First-principles data

NpSi (P2_1/m), +3% (100) biaxial strain; GGA-PBEsol (remark: doubtful: this method may have relaxed the cell to another structure than the given one); longest Np–neighbour distance in the first coordination sphere: 3.070 Å
NpSi2 (C2/c), +4.5% biaxial strain in the (001) plane; GGA-PBEsol; longest Np–neighbour distance in the first coordination sphere: 3.101 Å; ε⊥ (normal to the (001) plane): -3.413 %